Computed values

Ba on Y's site in YAG (Y3Al5O12) [Ia-3d] was studied in r2SCAN, where its Ba–O nearest-neighbour bond length for charge 0 equals 2.46 angstrom, its Ba displacement from the ideal lattice site, charge state 0 equals 0.04 angstrom, its Ba–O nearest-neighbour bond length for charge -1 equals 2.52 angstrom and its Ba displacement from the ideal lattice site, charge state -1 equals 0.01 angstrom.
Within rev-vdW-DF2, the reaction Ru(tmm)* → Ru(CH2C(CH)CH2)* + H* on Al/Ru-terminated RuAl(110) (tmm: trimethylenemethane) is found to have a r(C···H) of the scissile bond in the transition structure of 1.62 angstrom, a magnitude of the imaginary vibrational wavenumber at the saddle point, slab kept rigid of 777 cm^-1, a net Bader charge of the adsorbate at the transition state of -1.06 e and a ΔZPE‡ (forward) of -0.13 eV.
I loss from SiI2CH3* to give SiICH3* and I* on the Si-terminated (210) facet of HfSi (axis convention b < c < a) was studied in r2SCAN+rVV10//rev-vdW-DF2 (remark: the same calculation in rev-vdW-DF2 missed its lab check), where its forward barrier Ea,fwd, referenced to the adsorbed reactant equals 0.06 eV.
Y diffusion via vacancies in Ni2Al3 [P-3m1] (on the Al sublattice, in a pair with one Al vacancy) was studied in RPBE on r2SCAN geometries (remark: the same calculation in r2SCAN missed its lab check), where its extrinsic diffusion activation energy (fixed vacancy concentration) equals 0.44 eV.
An ordered monolayer of the carboxylic acid C12H24O3 (R-COOH → RCOO* + H*, R = 11-hydroxyundecyl, H* on a surface anion) on bare AlN(10-10) surface (packing density 2.59 molecules/nm², 2 per supercell) was studied in rev-vdW-DF2 (remark: this kind of calculation missed its lab check; such changes were mostly too negative), where its vacuum level shift ΔE_vac on coating, excluding band bending equals -1.30 eV.
Within HSE06 (partly with r2SCAN force constants) + T-matrix and Boltzmann transport, V on Si's site in β-Si3N4 [P63/m] (charge +1, no free-carrier scattering, 1e20 defects/cm³, averaged over directions) (remark: the same calculation in r2SCAN missed its lab check on dopants that give free carriers; the defect's scattering is probably a little low; this method makes the pure crystal's conductivity far too high; a defect's relative effect may be much too large) is found to have a lattice thermal conductivity reduction at room temperature of 39 %.
An O atom (in C7H12HfNO; bonded to H and Hf, and to Ta of the surface) of the adsorbed product of the step O-Hf(C5H5)(NMe2)2* + H2O → O-Hf(C5H5)(NMe2)(OH)* + HNMe2 (earlier: HfCp(NMe2)3 binds at O-H and loses NMe2 as HNMe2) on OH-terminated amorphous Ta2O5 (4.7 OH nm⁻²) (adsorbate coverage of 0.79 per nm²) was studied in PBEsol ΔSCF on r2SCAN+rVV10 geometries (remark: its lab check passed, but had no case like this; one small patch, and a learned potential made the glass; the surface is metastable, as it has a lower form; the product may have lower forms), where its O 1s BE (vs. E_vac of the adsorbate-free surface, one-point calibration to experiment) equals 536.77 eV and its O 1s CLS relative to the substrate component equals 1.43 eV.
The band of the rock of CH3 bonded to C (mixed with the rock of CH2 bonded to C and O; the 3rd highest in wavenumber of 3 such; one mode per cell) at the reacting site after the step O-H* + SiMe3(OEt) → O-SiMe2(OEt)* + CH4 on (101) surface of α-cristobalite SiO2 with 4.9 Q³ silanols/nm² (simulation cell of 1.6 nm²) was studied in r2SCAN+rVV10 (remark: such values missed their lab check in r2SCAN+rVV10; the product may have lower forms), where its harmonic vibrational wavenumber ν̃ equals 820 cm^-1 and its harmonic frequency of the deuterated isotopologue (D replacing H) equals 599 cm^-1.
I bound to the Ti vacancy in TiC [Fm-3m] (nearest neighbors of I: 6 C) was studied in PBEsol on rescaled r2SCAN geometries (remark: not checked against measurements; the small cell strains the interstitial, raising its energy; the lone vacancy reconstructs, with host C displaced off the lattice sites), where its ZPE-uncorrected E_bind(I_i–vacancy) with attraction taken as positive equals 5.39 eV and its energy released when the vacancy captures an interstitial I atom (positive if exothermic, with r²SCAN zero-point correction) equals 5.40 eV.
Within PBEsol ΔSCF on r2SCAN+rVV10 geometries, a Cl atom (in CH3AlCl; bonded to Al, and to Si of the surface) of reacted AlMe2Cl (split into CH3AlCl (on Ge and Si) and CH3 (on Si)) on bare Si0.5Ge0.5(100), with buckled dimers (p(2×2)) (coverage 0.82 per nm²) (remark: not checked against measurements; one random arrangement of the alloy; other products may be lower) is found to have a ΔEB(Cl 2p3/2) relative to gaseous Me2AlCl, Cl bonded to Al of -0.55 eV.
wurtzite Zn0.67Mg0.33O with Ge on 4.17% of the cation sites and compensating vacancies on 4.17% of the cation sites (stress-free, one quasi-random Zn28Mg16Ge2O48 cell) was studied in LDA (remark: not checked against measurements), where its unit-cell edge length a equals 3.214 angstrom and its lattice parameter c equals 5.084 angstrom.
Within r2SCAN, an O vacancy with added 2 H near the interface of orthorhombic Hf0.5Zr0.5O2(100) on amorphous SiO2 (0.7 Å into the orthorhombic Hf0.5Zr0.5O2 from interface 1) (remark: one site in one model; a lower state of another sort isn't counted; not checked against measurements) is found to have a binding energy (positive if bound) relative to 2 separate atoms of interstitial H 6.2 Å into the orthorhombic Hf0.5Zr0.5O2 (Fermi level at mid-gap of orthorhombic Hf0.5Zr0.5O2) of 1.23 eV.
Within HSE06+rVV10 on r2SCAN+rVV10 geometries, an isolated Pb atom on suspended single-layer h-BN containing a hexavacancy (one hexagonal ring removed) (adatom at its adsorption site, supercell with 66 sheet atoms) is found to have an energy of the highest occupied state referenced to the atom-side vacuum level of -5.58 eV and a LUMO level, with the atom-side vacuum level as zero of -3.18 eV.
gaseous MoO(OEt) (name: ethoxooxomolybdenum) was studied in binary-encounter-Bethe (BEB) theory on G0W0 levels//ωB97X-D3(BJ) (remark: not checked against measurements), where its ionization rate constant Kiz for Maxwellian electrons at Te = 2 eV equals 5.6e-16 m³/s, its ionization rate constant Kiz for Maxwellian electrons at Te = 3 eV equals 3.7e-15 m³/s, its ionization rate constant Kiz for Maxwellian electrons at Te = 5 eV equals 2.1e-14 m³/s and its ionization rate constant Kiz for Maxwellian electrons at Te = 10 eV equals 1e-13 m³/s.
Within r2SCAN+rVV10, a single F adatom on monolayer 1T-HfSe2 (remark: may depend on the cell and k-mesh) is found to have a shortest distance to an Hf atom at the most stable adsorption site of 1.93 angstrom, an elevation above the unadsorbed surface's outermost atom at the energetically lowest site of 1.27 angstrom, a Bader charge q in the most favorable site of -0.69 e and a magnitude of the Hirshfeld atomic spin population N↑ − N↓ of the adatom at the minimum-energy site of 0.00 μ_B.
Within r2SCAN+rVV10, the band of the bend of OH bonded to two Zn (mixed with the twist of SiH2 bonded to two O; torsion of OH bonded to Si; the higher in wavenumber of 2 such; one mode per cell) at the reacting site after the step O-SiH2(NEt2)* + H2O → O-SiH2(OH)* + HNEt2 (earlier: SiH2(NEt2)2 binds at O-H and loses NEt2 as HNEt2) on amorphous InGaZnO4 with 6.9 OH per nm² (1.2 nm² cell) (remark: not checked against measurements; one small patch, and a learned potential made the glass; the product may have lower forms) is found to have an integrated IR absorption intensity per cell, polarised along the surface normal of 3.0 km/mol.